formula	symmetry	case	method	result
IrSb	P63/mmc	(11-20) facet, 6.0 Å thick	DFT (PBEsol)	surface energy 1.4 J/m^2
Cs2TlVF6	-	(110) film, about 13 Å thick, with H for the outermost F	DFT (PBEsol)	net magnetic moment μ 0.2 μ_B/atom